Simulation summary

Calculations on CaF2-type FeSi$_{2}$ (-0.5% (111) biaxial strain) with r2SCAN-L yield a mean density of states in a window of roughly ±0.2 eV centred on E$_{F}$ of 0.881 states/eV per atom, a mean magnitude of the group velocity on the Fermi surface of 4.046 10⁵ m/s, a strain-induced change in total energy of 0.410 meV/atom and a direction-averaged in-plane stress σ$_{ip}$ (positive for tension) of -0.880 GPa.
With DFT-HSE06, we obtain for PdPtAgGa (I4/mmm) (+1% biaxial strain in the (001) plane) a mean density of states in a window of roughly ±0.2 eV centred on E$_{F}$ of 0.221 states/eV per atom, a strain-induced change in total energy of 1.158 meV/atom and a direction-averaged in-plane stress σ$_{ip}$ (positive for tension) of 1.379 GPa.
Calculations on SrPtZnAl2 (I4mm) with vdW-DF-C09 yield a mean density of states in a window of roughly ±0.2 eV centred on E$_{F}$ of 0.520 states/eV per atom.
Calculations on LaMo2Ga2C (P4/mmm) (on the lattice of LaMo2Si2C) with DFT-r2SCAN yield a mean density of states in a window of roughly ±0.2 eV centred on E$_{F}$ of 0.489 states/eV per atom.
Calculations on TiNiCuIn (F-43m) with r2SCAN+SOC yield a mean density of states in a window of roughly ±0.2 eV centred on E$_{F}$ of 0.482 states/eV per atom.
Calculations on rhombohedral Y$_{4}$PdZn$_{2}$Al (#166) with rVV10 yield a mean density of states in a window of roughly ±0.2 eV centred on E$_{F}$ of 0.668 states/eV per atom.
With TASK, we obtain for tetragonal Sc$_{2}$AuIn (#123) a mean density of states in a window of roughly ±0.2 eV centred on E$_{F}$ of 0.559 states/eV per atom.
With vdW-DF2, we obtain for Mo2NiRh (Pmm2) a mean density of states in a window of roughly ±0.2 eV centred on E$_{F}$ of 0.781 states/eV per atom and a mean magnitude of the group velocity on the Fermi surface of 4.025 10⁵ m/s.
With DFT-HSE06, we obtain for rhombohedral Ba$_{2}$NiCd (#160) a mean density of states in a window of roughly ±0.2 eV centred on E$_{F}$ of 0.646 states/eV per atom and a mean magnitude of the group velocity on the Fermi surface of 3.722 10⁵ m/s.
With DFT-r2SCAN, we obtain for orthorhombic Ir$_{2}$RhAl$_{3}$ (#65) (+2% equibiaxial strain in (001), other strain components zero) a mean density of states in a window of roughly ±0.2 eV centred on E$_{F}$ of 0.353 states/eV per atom, a strain-induced change in total energy of 17.44 meV/atom and a direction-averaged in-plane stress σ$_{ip}$ (positive for tension) of 9.778 GPa.
With DFT-r2SCAN, we obtain for tetragonal Ti$_{2}$HfRh$_{3}$ (#123) (fixed Ti$_{2}$NbRh$_{3}$ cell) a mean density of states in a window of roughly ±0.2 eV centred on E$_{F}$ of 0.874 states/eV per atom, a Drude ħω_p (rms average over x, y and z) of 4.093 eV, an ab-plane unscreened plasma frequency of 4.516 eV, a c-axis Drude plasma frequency of 3.079 eV, a direction-averaged ρλ of 11.22 10⁻¹⁶ Ω m² and a (ρλ)_ab of 9.475 10⁻¹⁶ Ω m².
With DFT (LDA), we obtain for rhombohedral SrInB$_{2}$O$_{6}$ (#148) a mean density of states in a window of roughly ±0.2 eV centred on E$_{F}$ of 0.544 states/eV per atom.